Sr2ScAgO6 (space group Fm-3m) by MACE-MPA-0 (machine-learned potential) -> VRH shear modulus G 53.42 GPa, Young's modulus (Voigt–Reuss–Hill average) 139.1 GPa, single-crystal elastic constant C11 221.7 GPa, single-crystal elastic constant C12 65.01 GPa, single-crystal elastic constant C44 41.16 GPa, ν (Hill average) 0.302
AlHgZr2 (space group No. 38) by PET-OMat-S (machine-learned potential) -> VRH shear modulus G 51.02 GPa, Young's modulus (Voigt–Reuss–Hill average) 131.7 GPa, energy relative to the P4/mmm phase 42.09 meV per atom, ν (Hill average) 0.290, isotropic aggregate VP 4.609 km/s, S-wave velocity of the polycrystalline material 2.505 km/s